Calculated properties

crystal	space group	functional	mean distance between the platinum site and the 14 closest atoms [Å]
monoclinic Zr$_{2}$Ti$_{2}$Pt$_{3}$Si$_{5}$	C2	DFT (r2SCAN)	2.987